Crystal & Symmetry & Method & Bulk modulus [GPa] \\
\hline
CoAg2Cu3 & P-3m1, #164 & DFT-PBEsol & 153 \\